First-principles data

Crystal, System, Theory, Remark, Energy of the +4/+3 transition level relative to the valence-band edge of Al0.25Ga0.75N [eV], Energy of the +3/+1 transition level relative to the valence-band edge of Al0.25Ga0.75N [eV]
a Ga vacancy near the interface of Si3N4 on the polar faces of Al0.25Ga0.75N, "0.7 Å into the Al0.25Ga0.75N from interface 1, the metal face, (0001), of Al0.25Ga0.75N against Si3N4, at a site bonded to 4 N", HISS, one site in one model; includes a wider rearrangement of the stack; not converged with the cell's size; the same calculation in HSE06 missed its lab check, 0.54, 1.36